Calculated properties

Q: What does DFT (r2SCAN) give for monoclinic ZnAg$_{2}$SiO$_{4}$ (Pc)?
A: The G-modulus is 18 GPa and the Young's modulus of elasticity is 51 GPa.

Task: estimate the DFT (r2SCAN) result for Nb6Ni8Sn9 (F-43m).
Answer: G-modulus 66 GPa and Young's modulus of elasticity 171 GPa